Calculated properties

[DFT (r2SCAN)] LaAuSb2 (P4/nmm), element: Au: mean screening shift of Au 4f7/2 = 0.17 eV